Crystal; Space group; Case; Functional; Remark; Result
Al2CuPtRu2; P4/mmm, tetragonal; (110) surface, 6.4 Å slab; DFT (r2SCAN); -; mean density of states in a window of roughly ±0.2 eV centred on E_F 1.024 states/eV per atom
ZnCdMgSe3; P3m1, trigonal; As atom occupying a Se lattice site (As_Se) (next to 1 Cd and 3 Mg), 1 out of 12; hybrid DFT (HSE06); doubtful: it includes the strain energy of another functional's geometry; substitutional energy 3.04 eV
MgSnGe2O6; R3; sheet, 1 layer; rVV10; doubtful; electron affinity χ 2.71 eV
Pd7Ti3; C2/m, monoclinic; (100) surface, 13.7 Å slab; DFT (PBEsol); doubtful: the average over energy may be far from the value at the Fermi level itself, and can even change the other way; mean density of states in a window of roughly ±0.2 eV centred on E_F 0.787 states/eV per atom
AlNaI4; I-4, tetragonal; -; B1WC; -; "computed largest spacing between adjacent energy levels near the Fermi level 4.871 eV; computed occupied-unoccupied gap 4.871 eV"
RuNi2Ga3; P4/mmm; (101) surface, 8.4 Å film; r²SCAN+rVV10; -; mean density of states in a window of roughly ±0.2 eV centred on E_F 0.506 states/eV per atom
ZrSnO3; R-3, rhombohedral; neutral Sn vacancy (V_Sn), pure-element reservoirs, 40-atom supercell; r²SCAN+rVV10; -; formation energy E_f 3.96 eV
GaZn3La4; R-3m, rhombohedral; Y atom occupying a La lattice site (Y_La) (next to 1 Ga and 7 Zn), 1 out of 16; hybrid DFT (HSE06); -; mean density of states in a window of roughly ±0.4 eV centred on E_F 0.774 states/eV per atom
orthorhombic BaSiO3; -; Se atom occupying an O lattice site (Se_O) (site 2 of 3), 1 out of 24; MACE-MPA-0+D3(BJ) (machine-learned potential); -; substitutional energy 3.76 eV
davemaoite (CaSiO3); Pm-3m, cubic; Lu atom occupying a Ca lattice site (Lu_Ca), 1 out of 8; r²SCAN+D3(BJ); -; substitutional energy 2.98 eV
PtSn3S7Se; Cm, monoclinic; N atom occupying a S lattice site (N_S) (site 4 of 5), 1 out of 14; DFT (LDA); doubtful; computed largest spacing between adjacent energy levels near the Fermi level 0.361 eV
Al3Ga2In3As8; P222, orthorhombic; neutral As vacancy (V_As) (next to 2 Al, 1 Ga and 1 In), pure-element reservoirs, 32-atom supercell; r²SCAN+D3(BJ)-ATM; -; formation energy E_f 3.50 eV